Simulation summary

* β1-ZnNi, J ⟂ [010] within the (101) surface plane, single crystal, Fuchs-Sondheimer-type diffuse surfaces with p = 0: r²SCAN + a Boltzmann size-effect model (remark: not checked against measurements; its bulk resistivity comes from a calculation that missed its lab check) electrical resistivity at T = 295 K for a square cross-section interconnect line with 5 nm width 22.4 uOhm cm, electrical resistivity at T = 295 K for a square cross-section interconnect line with 10 nm width 12.9 uOhm cm, electrical resistivity at T = 295 K for a square cross-section interconnect line with 20 nm width 8.04 uOhm cm
* copper (space group Fm-3m), J ⟂ [110] within the (001) surface plane, single crystal, Fuchs-Sondheimer-type diffuse surfaces with p = 0: r²SCAN + a Boltzmann size-effect model (remark: not checked against measurements) electrical resistivity at T = 295 K for a square cross-section interconnect line with 5 nm width 10.8 uOhm cm, electrical resistivity at T = 295 K for a square cross-section interconnect line with 10 nm width 6.51 uOhm cm, electrical resistivity at T = 295 K for a square cross-section interconnect line with 20 nm width 4.23 uOhm cm
* InPd (space group Pm-3m), orientation-averaged, single crystal, diffuse surface scattering (p = 0): r²SCAN+SOC + a Boltzmann size-effect model (remark: not checked against measurements; its bulk resistivity comes from a calculation that missed its lab check) electrical resistivity at T = 295 K for a square cross-section interconnect line with 5 nm width 28.4 uOhm cm, electrical resistivity at T = 295 K for a square cross-section interconnect line with 10 nm width 19.3 uOhm cm, electrical resistivity at T = 295 K for a square cross-section interconnect line with 20 nm width 14.8 uOhm cm, electrical resistivity at T = 295 K for a square cross-section interconnect line with 50 nm width 12.1 uOhm cm
* In2RhLi (space group Fm-3m), (111) single crystal, transport along [10-1], fully diffuse surface scattering (p = 0): r²SCAN + a Boltzmann size-effect model (remark: not checked against measurements; its bulk resistivity comes from a calculation that missed its lab check) electrical resistivity at T = 295 K for a square cross-section interconnect line with 5 nm width 28.6 uOhm cm, electrical resistivity at T = 295 K for a square cross-section interconnect line with 10 nm width 18.3 uOhm cm, electrical resistivity at T = 295 K for a square cross-section interconnect line with 20 nm width 13.2 uOhm cm